Calculated properties

According to revPBE, a (0001) film of Ga13C2 (about 12 Å thick, with Sn for the outermost Ga) has a work function of 4.5 eV.